DFT results

Q: What does transition-state theory on optB88-vdW//r²SCAN+rVV10 give for the reaction [C7H18NO2Si]* + Ru(tmm)(CO)3 → [C7H18NO2Si]Ru(tmm)(CO)2* + CO (Ru(tmm)(CO)3 = tricarbonyl(trimethylenemethane)ruthenium) at a full inhibitor layer of (3-aminopropyl)triethoxysilane (bound by APTES + H* → SiC7H18NO2* + C2H6O; 1.4 per nm²) on amorphous SiO2 with 4.1 OH per nm² (1.45 nm² cell, gas at 10 Pa) (remark: not checked against measurements; an unconfirmed saddle; one patch of a glass that a learned potential made; other bonds change too; the slab has a lower form; with estimated vibrations)?
A: The kB T² d ln k/dT for the reaction from the adsorbed state at 250 °C is 1.48 eV, the base-10 logarithm of the unimolecular rate constant from the adsorbed state in s⁻¹ at 250 °C is -2.4, the base-10 logarithm of the reverse rate coefficient in s⁻¹ at 250 °C is 6.1 and the log10 of the reactive sticking coefficient at 250 °C is -13.0.

Q: What does binary-encounter-Bethe (BEB) theory on Hartree-Fock orbitals with an ωB97M-V threshold give for gaseous Sn(NH2) (name: amidotin) (remark: not checked against measurements)?
A: The electron-impact ionisation rate coefficient for Maxwellian electrons at kT = 2 eV is 1.3e-15 m³/s, the electron-impact ionisation rate coefficient for Maxwellian electrons at kT = 3 eV is 5.8e-15 m³/s, the electron-impact ionisation rate coefficient for Maxwellian electrons at kT = 5 eV is 2.3e-14 m³/s and the electron-impact ionisation rate coefficient for Maxwellian electrons at kT = 10 eV is 7.8e-14 m³/s.

Q: What does DFT-r2SCAN give for tetragonal N1 W2 (space group I4_1/amd, no. 141)?
A: The mean Bader charge on tungsten is 0.84 e and the mean Bader charge on nitrogen is -1.68 e.

Task: estimate the r²SCAN+rVV10 on rescaled PBEsol geometries result for cubic Ir(775) surface (space group Fm-3m, no. 225) (unreconstructed, vicinal to (111)) (remark: not checked against measurements).
Answer: surface formation energy 3.1 J/m2

Task: estimate the PBE0-D3(BJ)/SMD//B3LYP-D4 result for the aqueous Si(OH)F2-H + H2O reaction (Si-H cleavage) (3 further explicit waters, in pure water, associative path) (remark: this method missed its lab check).
Answer: ΔG‡ at 25 °C (maximum rise in G from the reactants or any prior minimum) 67.7 kJ mol⁻¹ and per-bond log10 TST rate (rate in s⁻¹) in water alone at T = 25 °C 0.9

Q: What does r²SCAN + T-matrix and Boltzmann transport give for P on Al's site in alpha-Al2O3 (space group R-3c) (neutral, averaged over directions) (remark: this method missed its lab check)?
A: The kL (300 K, defect conc. 1e17 cm⁻³) is 39.5 W m⁻¹ K⁻¹, the phononic thermal conductivity at 300 K with 1 × 10¹⁸ defects per cubic centimeter is 39.4 W m⁻¹ K⁻¹, the lattice thermal conductivity (LTC) with 1 × 10^19 defects/cm^3 at T = 300 K is 38.3 W m⁻¹ K⁻¹, the lattice contribution to the thermal conductivity at 300 K with 1 × 10²⁰ defects per cm³ is 31.6 W m⁻¹ K⁻¹ and the phononic thermal conductivity at 300 K with 1 × 10²¹ defects per cubic centimetre is 17.9 W m⁻¹ K⁻¹.

Task: estimate the LDA on rescaled PBEsol geometries result for the [1-11]-oriented step edge on the (110) face of cubic Ta (space group Im-3m, no. 229) (unreconstructed, one layer high, from the vicinal (6 5 -1) surface with terraces 14.7 Å wide) (remark: such dipoles came out smaller than the few measured ones).
Answer: step-induced dipole moment μ per edge repeat (μ > 0 lowers the work function) 0.316 D

Q: What does PBEsol on rescaled r²SCAN geometries give for an unsupported (111) film with a thickness of 0.66 nm, made of cubic Rh (space group Fm-3m, no. 225) (3 atomic layers, with 8 O atoms/nm² adsorbed in an ordered layer on the top face) (remark: this method missed its lab check on elements' work functions)?
A: The WF (avg. of top and bottom faces) is 5.66 eV.